DFT results

r2SCAN gives TaYBa2O6 in #87 a zz component of the Ba electric-field-gradient tensor in its principal axis system of -3.04 ×10²¹ V/m², an EFG asymmetry parameter η at the Ba site of 0.00, an unsigned quadrupole coupling constant (QCC) of Ba of 17.3 MHz, a highest nuclear quadrupole resonance frequency of barium of 8.67 MHz, a zz component of the Y electric-field-gradient tensor in its principal axis system of 0.014 ×10²¹ V/m² and an EFG asymmetry parameter η at the Y site of 0.00.
r²SCAN+rVV10 gives Rb2SrCl6 in C2/m an unsigned quadrupole coupling constant (QCC) of Sr of 44.7 MHz and a highest nuclear quadrupole resonance frequency of strontium of 7.05 MHz.
r2SCAN gives MgZn4Al in F-43m a zz component of the Mg electric-field-gradient tensor in its principal axis system of 0.00 ×10²¹ V/m², a zz component of the Zn electric-field-gradient tensor in its principal axis system of -2.00 ×10²¹ V/m², an EFG asymmetry parameter η at the Zn site of 0.00, an unsigned quadrupole coupling constant (QCC) of Zn of 5.90 MHz, a highest nuclear quadrupole resonance frequency of zinc of 1.77 MHz and a zz component of the Al electric-field-gradient tensor in its principal axis system of 0.00 ×10²¹ V/m².
r2SCAN predicts that Sc3Ge in #86 has a n(Sc 3d) per atom summed over filled states of 1.8, a scandium 3d band centre (filled states only, Fermi level at zero) of -1.19 eV, a n(Ge 4s) per atom summed over filled states of 1.4, a germanium 4s band centre (filled states only, Fermi level at zero) of -8.71 eV, a n(Ge 4p) per atom summed over filled states of 3.5 and a germanium 4p band centre (filled states only, Fermi level at zero) of -2.51 eV.